Calculated properties

| formula | case | theory | remark | ¹⁷O quadrupole coupling constant (C_Q) [MHz] |
|---|---|---|---|---|
| low-density a-InGaZnO4 (ρ = 5.53 g/cm³) | O atom (bonded to 1 In and 3 Zn; 3.95 Å from the defect) at interstitial H (charge -1; as a hydroxyl; nearest metals Zn at 2.4 Å, Zn at 2.4 Å, Ga at 2.5 Å, In at 2.9 Å and Ga at 2.9 Å) | HSE06 on r²SCAN geometries | such values missed their lab check; a learned potential made the glass; metals trap two of the electrons, and in HSE06 such forms are almost never as stable as charge +1; includes a lasting rearrangement of the glass; the sign means little, as η is near 1 | -2.42 |